Computed values

Mo5Co3Ni2 [Cm], at 10 GPa
functional: HSE12s
V/N: 12 Å^3/atom